Computed values

RPBE//rev-vdW-DF2 run on SiBrI3* → SiI3* + Br* on the Si-terminated C54-TiSi2(111) surface (remark: only an estimate, as no saddle converged; the reactant is unbound in this method, so this means little) finished: E_a from the adsorbed reactant = 0.14 eV
RPBE//rev-vdW-DF2 run on Mo(CO)2(NO)(ads) → Mo(CO)(NO)(ads) + CO(ads) on Mo(111) (remark: further bonds break past the saddle; the top lies below the separated reactants or products) finished: E_a from the adsorbed reactant = -0.05 eV
optB88-vdW//rev-vdW-DF2 run on surface reaction CH3Cl_ads → CH3_ads + Cl_ads on single-crystal Rh(211) (remark: the same calculation in rev-vdW-DF2 missed its lab check) finished: E_a from the adsorbed reactant = 0.49 eV, TS energy vs. gas-phase reactant = -0.38 eV
rev-vdW-DF2 run on the reaction HiPr-amd* → iPr-amd* + H* on Ni/Si-terminated NiSi(111), HiPr-amd: N,N'-diisopropylacetamidine, iPr-amd: N,N'-diisopropylacetamidinate (remark: this method missed its lab check) finished: E_a from the adsorbed reactant = 0.61 eV, TS energy vs. gas-phase reactant = -1.73 eV
r2SCAN+rVV10//rev-vdW-DF2 run on reaction Al(CH3CH(CH2)CH3)2(iPr-amd)* → Al(CH3CH(CH2)CH3)2* + iPr-amd* on Al/Ni-terminated NiAl(110), iPr-amd: N,N'-diisopropylacetamidinate (remark: the same calculation in rev-vdW-DF2 missed its lab check; a much lower path may exist; only an estimate, as no saddle converged) finished: E_a from the adsorbed reactant = 1.43 eV, TS energy vs. gas-phase reactant = 0.26 eV
r2SCAN+rVV10//rev-vdW-DF2 run on the reaction CFO* → CO* + F* on Ru(0001) (remark: the same calculation in rev-vdW-DF2 missed its lab check) finished: E_a from the adsorbed reactant = 0.25 eV
RPBE//rev-vdW-DF2 run on scission of AlCl2* into AlCl* and Cl* on γ-TiAl(110) terminated by Al finished: E_a from the adsorbed reactant = 0.30 eV
r2SCAN+rVV10//rev-vdW-DF2 run on MoO(NH)Cl3* decomposition to MoO(NH)Cl2* + Cl* over Mo/N-terminated β-Mo2N(001) (remark: the same calculation in rev-vdW-DF2 missed its lab check) finished: E_a from the adsorbed reactant = 0.06 eV